First-principles data

InGaZnO$_{4}$ in the amorphous phase, In atom (neighbours O at 2.05, 2.11, 2.15, 2.17 and 2.20 Å; nearest metal Zn at 3.01 Å; 2.26 Å from the defect) at an O vacancy (charge +2; the missing O was bonded to 2 In, 1 Ga and 1 Zn; nearest metals In at 2.3 Å, In at 2.3 Å, Zn at 2.5 Å, Ga at 2.9 Å and Ga at 3.2 Å) / r²SCAN (remark: such values missed their lab check, which had only other elements; a learned potential made the glass) / ¹¹⁵In quadrupolar coupling constant C_Q: 323 MHz / asymmetry η$_{Q}$ of the quadrupole coupling tensor: 0.60
amorphous phase of In-Ga-Zn-O with 2:1:1 cation stoichiometry, In atom (bonded to 6 O; 2.99 Å from the defect) at an O vacancy holding two H (charge +2; as one H on metal and a hydroxyl; the missing O was bonded to 1 In, 1 Ga and 2 Zn; nearest metals In at 1.8 Å, Zn at 2.0 Å, Zn at 2.2 Å, Ga at 2.4 Å and Zn at 3.6 Å) / r²SCAN (remark: such values missed their lab check, which had only other elements; a learned potential made the glass) / ¹¹⁵In quadrupolar coupling constant C_Q: 144 MHz / asymmetry η$_{Q}$ of the quadrupole coupling tensor: 0.74